compound & symmetry & system & method & result \\
\hline
trigonal Cs2RuF6 & P-3m1 & - & optB88-vdW+SOC & magnetic moment 0.22 μB per atom \\
orthorhombic RuGe3O8 & Immm & at the lattice parameters of RuIr3O8 & GGA-PBEsol & magnetic moment 0.16 μB per atom \\
cubic WCu7 & Fm-3m & - & r²SCAN & shear modulus (Hill average) 57.90 GPa; Young's modulus (Hill average) 156.5 GPa; elastic constant C11 216.2 GPa; elastic constant C12 155.4 GPa; elastic constant C44 88.97 GPa; Poisson's ratio (Hill average) 0.351 \\
cubic TaRh & Pm-3m & - & PET-OMat-S (machine-learned potential) & formation energy -0.26 eV per atom \\